GaAl7N8 (Cm, No. 8), Cd atom occupying a Ga lattice site (Cd_Ga), an ordered alloy, with the pure elements as reservoirs by HSE06 (remark: a lower state may be missing; not checked against measurements) → ΔHf (EF = E_VBM + Eg/2) 3.18 eV, most stable charge state with the Fermi level at midgap -1 e, defect formation energy of the +1 charge state for EF at the valence band edge 4.44 eV, defect formation energy of the 0 charge state for EF at the valence band edge 4.84 eV, defect formation energy of the -1 charge state for EF at the valence band edge 5.80 eV
rutile TiO2 (P42/mnm), Sr on Ti's site, with the pure elements as reservoirs by rev-vdW-DF2 with HSE06 band edges (remark: not converged with the cell's size; not checked against measurements) → ΔHf (EF = E_VBM + Eg/2) 4.44 eV, most stable charge state with the Fermi level at midgap -2 e